Simulation summary

Q: What does r2SCAN give for rhombohedral K4BaBi2 (#166)?
A: The magnetic moment per atom is 0.0 μ_B/atom.

Task: estimate the r2SCAN result for monoclinic Bi4Re2O13 (#4).
Answer: mass density 7.46 g/cm^3, formation energy ΔE_cp relative to the most competing phases 10 meV per atom and cohesive energy 4.77 eV per atom

Q: What does HSE06 give for tetragonal Na2ZnSiTe4 (#82)?
A: The calculated smallest direct band-gap energy E_g,dir is 2.56 eV.

Q: What does r2SCAN+rVV10 give for tetragonal Ba2HfS4 (#139)?
A: The heat of formation is -2.3 eV per atom.